{"formula": "Fe5Al3", "sg": "Im-3m", "case": "(001) in-plane biaxial strain of +2%", "xc": "PBEsol+DMFT", "largest lasting moment of a d shell in the paramagnet [μB]": 2.150, "largest instantaneous moment of a d shell [μB]": 2.494}
{"formula": "RuBi2AlO6", "sg": "R-3", "xc": "PBEsol+DMFT", "largest lasting moment of a d shell in the paramagnet [μB]": 0.894, "largest instantaneous moment of a d shell [μB]": 1.363}
{"formula": "Lu4FeMg3", "sg": "P4/mmm", "xc": "PBEsol+DMFT", "largest lasting moment of a d shell in the paramagnet [μB]": 0.431, "largest instantaneous moment of a d shell [μB]": 1.718, "mass enhancement of the quasiparticles": 1.098}
{"formula": "Fe4CoSn2", "sg": "R-3m", "xc": "PBEsol+DMFT", "largest lasting moment of a d shell in the paramagnet [μB]": 2.257, "largest instantaneous moment of a d shell [μB]": 2.557}
{"formula": "PtV2Ge4", "sg": "R-3m", "xc": "PBEsol+DMFT", "largest lasting moment of a d shell in the paramagnet [μB]": 1.332, "largest instantaneous moment of a d shell [μB]": 2.312, "mass enhancement of the quasiparticles": 2.619}
{"formula": "anhydrous copper nitroprusside (FeCuC5N6O)", "case": "(110) in-plane biaxial strain of -0.8%", "xc": "PBEsol+DMFT", "largest lasting moment of a d shell in the paramagnet [μB]": 0.733, "largest instantaneous moment of a d shell [μB]": 1.528}
{"formula": "MnPtPdCu", "sg": "F-43m", "xc": "PBEsol+DMFT", "remark": "not the ground state", "largest lasting moment of a d shell in the paramagnet [μB]": 3.987, "largest instantaneous moment of a d shell [μB]": 4.084}
{"formula": "TiCo2Al", "sg": "P4/mmm", "xc": "PBEsol+DMFT", "largest lasting moment of a d shell in the paramagnet [μB]": 0.298, "largest instantaneous moment of a d shell [μB]": 1.599, "mass enhancement of the quasiparticles": 1.565}
{"formula": "Ir3NiSi2", "sg": "P-4m2", "xc": "PBEsol+DMFT", "largest lasting moment of a d shell in the paramagnet [μB]": 0.078, "largest instantaneous moment of a d shell [μB]": 0.999, "mass enhancement of the quasiparticles": 1.077}
{"formula": "Li2MnCl4", "sg": "I-4", "xc": "PBEsol+DMFT", "largest lasting moment of a d shell in the paramagnet [μB]": 4.865, "largest instantaneous moment of a d shell [μB]": 4.878}
{"formula": "Hf3VRh4", "sg": "I4/mmm", "xc": "PBEsol+DMFT", "largest lasting moment of a d shell in the paramagnet [μB]": 2.515, "largest instantaneous moment of a d shell [μB]": 2.863}
{"formula": "V4Mo", "sg": "R-3m", "xc": "PBEsol+DMFT", "largest lasting moment of a d shell in the paramagnet [μB]": 0.312, "largest instantaneous moment of a d shell [μB]": 1.906, "mass enhancement of the quasiparticles": 1.298}